[DFT-r2SCAN] HfPdGe (P-62m): mean Bader charge (Hf) = 1.68 e, mean Bader charge (Pd) = -0.82 e, mean Bader charge (Ge) = -0.86 e
[DFT-r2SCAN] Mn2NiGaC (P4/mmm): mean Bader charge (Mn) = 0.76 e, mean Bader charge (Ni) = 0.12 e, mean Bader charge (Ga) = -0.21 e, mean Bader charge (C) = -1.42 e
[DFT-r2SCAN] LaIrAs2 (Cmcm): mean Bader charge (La) = 1.63 e, mean Bader charge (Ir) = -0.77 e, mean Bader charge (As) = -0.43 e
[DFT-r2SCAN] trigonal CHfZr (P3m1): mean Bader charge (Hf) = 1.00 e, mean Bader charge (Zr) = 1.24 e, mean Bader charge (C) = -2.24 e